Computed values

We ran r2SCAN+rVV10 and r2SCAN on tetragonal NaMgSb (space group P4/nmm, no. 129) and found that its average LO phonon energy is 22 meV. When monoclinic HoP₅ (space group P2₁/m, no. 11) is calculated with DFT-r2SCAN, the average LO phonon energy is 24 meV. When tetragonal LiCuO (space group I4/mmm, no. 139) is calculated with DFT-r2SCAN, the average LO phonon energy is 68 meV. When zincblende BeSe (space group F-43m, no. 216) is calculated with DFT-r2SCAN, the average LO phonon energy is 71 meV. When rhombohedral PbZrO₃ (space group R-3, no. 148) is calculated with r2SCAN+rVV10 and r2SCAN, the average LO phonon energy is 67 meV. We ran r2SCAN+rVV10 and r2SCAN on WS2 (space group P-6m2) and found that its average LO phonon energy is 46 meV. We ran r2SCAN+rVV10 and r2SCAN on Cd5Te4Se (space group P3m1) and found that its average LO phonon energy is 21 meV. When cubic Mg₃ZnS₄ (space group P-43m, no. 215) is calculated with DFT-r2SCAN, the average LO phonon energy is 50 meV. When cubic perovskite PrAlO₃ is calculated with DFT-r2SCAN, the average LO phonon energy is 66 meV. When Ba5P2OS (space group Cmc21) is calculated with r2SCAN+rVV10 and r2SCAN, the average LO phonon energy is 27 meV. When monoclinic Ga₃AsS₃ (space group Cm, no. 8) is calculated with DFT-r2SCAN, the average LO phonon energy is 32 meV. When paraelectric SbSI (space group Pnma, no. 62) is calculated with r2SCAN+rVV10 and r2SCAN, the average LO phonon energy is 16 meV. We ran DFT-r2SCAN on tetragonal YBiV₂O₈ (space group I-4m2, no. 119) and found that its average LO phonon energy is 52 meV. When Ag2Al2Te3Se (space group C2) is calculated with r2SCAN+rVV10 and r2SCAN, the average LO phonon energy is 30 meV. We ran DFT-r2SCAN on monoclinic SiO₂ (space group P2₁/c, no. 14) and found that its average LO phonon energy is 104 meV. When SnSe2 (space group Fd-3m) is calculated with r2SCAN+rVV10 and r2SCAN, the average LO phonon energy is 24 meV. We ran DFT-r2SCAN on BaHfS3 (space group Pnma) and found that its average LO phonon energy is 32 meV. We ran DFT-r2SCAN on triclinic SrBiO(AsO₄) (space group P-1, no. 2) and found that its average LO phonon energy is 50 meV. When monoclinic Ca₃AsP (space group P2₁/c, no. 14) is calculated with r2SCAN+rVV10 and r2SCAN, the average LO phonon energy is 32 meV. We ran r2SCAN+rVV10 and r2SCAN on hexagonal BaSb (space group P-6m2, no. 187) and found that its average LO phonon energy is 15 meV. When hexagonal CrN₂ (space group P-6m2, no. 187) is calculated with DFT-r2SCAN, the average LO phonon energy is 84 meV. We ran r2SCAN+rVV10 and r2SCAN on rhombohedral CaSn₂N₂ (space group R-3m, no. 166) and found that its average LO phonon energy is 60 meV. When yellow-phase RbSnI₃ (space group Pnma, no. 62) is calculated with r2SCAN+rVV10 and r2SCAN, the average LO phonon energy is 14 meV. When rhombohedral SrLaAsS (space group R3m, no. 160) is calculated with r2SCAN+rVV10 and r2SCAN, the average LO phonon energy is 30 meV. We ran r2SCAN+rVV10 and r2SCAN on orthorhombic SrCaMgAsP (space group Cmc2₁, no. 36) and found that its average LO phonon energy is 31 meV. When tetragonal CuZn₂InSe₄ (space group I-42m, no. 121) is calculated with DFT-r2SCAN, the average LO phonon energy is 27 meV. When orthorhombic Sr₂InGaS₅ (space group Cmc2₁, no. 36) is calculated with DFT-r2SCAN, the average LO phonon energy is 29 meV. When orthorhombic Rb₂PtSe₂ (space group Immm, no. 71) is calculated with r2SCAN+rVV10 and r2SCAN, the average LO phonon energy is 15 meV. When Mg2RuH4 (space group Cmcm) is calculated with DFT-r2SCAN, the average LO phonon energy is 47 meV. We ran r2SCAN+rVV10 and r2SCAN on rhombohedral Cd₅SeS₄ (space group R3m, no. 160) and found that its average LO phonon energy is 34 meV. We ran DFT-r2SCAN on LiScF4 (space group I41/a) and found that its average LO phonon energy is 66 meV. We ran DFT-r2SCAN on monoclinic SrGeS₂ (space group Pm, no. 6) and found that its average LO phonon energy is 30 meV.